Simulation summary

When a t-Hf0.5Zr0.5O2 (112) slab in vacuum (P42/nmc, 8 cation layers) (Miller indices referred to a 3.6 × 3.6 × 5.2 Å cell, alternating Hf and Zr planes, 4 H2O adsorbed per 37 Å² cell on each surface) is calculated with one-shot HSE06 on r2SCAN+rVV10 orbitals and geometries (remark: the same calculation in r2SCAN+rVV10 missed its lab check; it may have no barrier to the lower form; only metastable), the surface energy (mean of both faces, relative to the crystal and free H2O at 0 K) is -0.4 J/m².

When a t-ZrO2 (100) slab in vacuum (P42/nmc, 8 cation layers) (indexing cell 3.6 Å × 3.6 Å × 5.2 Å, NH3 uptake of 1 per 37 Å² per side) is calculated with PBEsol on r2SCAN+rVV10 geometries (remark: not checked against measurements; it may have no barrier to the lower form; only metastable), the surface energy (mean of both faces, relative to the crystal and free NH3 at 0 K) is 1.0 J/m² and the energy relative to the bulk monoclinic (P21/c) phase and free NH3 at 0 K is 362.1 meV per cation.

When a free-standing (-111) film of 5 cation layers cut from monoclinic (P21/c) HfO2 (with 1 × (O added as a peroxide) on each face per 44 Å² cell) is calculated with LDA on r2SCAN+rVV10 geometries (remark: not checked against measurements), the surface energy (mean of both faces, relative to the crystal and free O2 at 0 K) is 1.3 J/m², the energy relative to the bulk monoclinic (P21/c) phase and free O2 at 0 K is 361.8 meV per cation, the energy change from the bare film (per O added as a peroxide, taking up O2, negative if favorable) is -0.179 eV and the magnitude of the difference between its faces' vacuum levels is 0.00 eV.

When a free-standing (001) film of 6 cation layers cut from brookite (Pbca) TiO2 (indexed on a 9.2 × 5.4 × 5.1 Å cell, with 5 H2O taken up on each face per 50 Å² cell) is calculated with r2SCAN+rVV10 (remark: this method missed its lab check), the surface energy (mean of both faces, relative to the crystal and free H2O at 0 K) is -0.5 J/m² and the energy change from the bare film (per H2O taken up, negative if favorable) is -1.164 eV.

When a freestanding (0001)-oriented film of wurtzite AlN (P63mc, 6 cation layers thick) (3 each of F⁻ and H⁺ adsorbed on the positive and negative surfaces, respectively, per 2×2 cell of 33 Å²) is calculated with r2SCAN on r2SCAN+rVV10 geometries (remark: not checked against measurements), the surface energy (mean of both faces, relative to the crystal and free HF at 0 K) is -0.1 J/m², the energy relative to the bulk wurtzite (P63mc) phase and free HF at 0 K is -18.0 meV per cation and the energy change from the bare film (per pair of charges put on the faces, taking up HF, negative if favorable) is -5.457 eV.

When a freestanding rutile-type SnO2 (P42/mnm) nanosheet with (001) faces and a thickness of 10 cation layers (clean surface) is calculated with one-shot HSE06 on r2SCAN+rVV10 orbitals and geometries (remark: not checked against measurements), the surface energy (mean of both faces) is 2.0 J/m² and the energy relative to the bulk rutile (P42/mnm) phase is 576.5 meV per cation.

We ran r2SCAN+rVV10//rev-vdW-DF2 on a (102) slab of orthorhombic IrSi (Pnma, orthorhombic) (outer planes as cut: Ir/Ir/Si/Ir at depths of 0.0/0.5/1.1/1.4 Å, axes: 5.6 × 3.3 × 6.3 Å) (remark: not checked against measurements) and found that its surface energy (at mid-range chemical potentials) is 2.8 J/m².

We ran r2SCAN on r2SCAN+rVV10 geometries on an unsupported 8-cation-layer slab model of the (01-12) surface of α-Al2O3 (corundum, R-3c) (indexing cell 4.8 Å × 4.8 Å × 13.0 Å, H2O uptake of 3 per 24 Å² per side) (remark: the same calculation in r2SCAN+rVV10 missed its lab check) and found that its surface energy (mean of both faces, relative to the crystal and free H2O at 0 K) is -0.6 J/m² and its energy change from the bare film (per H2O taken up, negative if favorable) is -1.309 eV.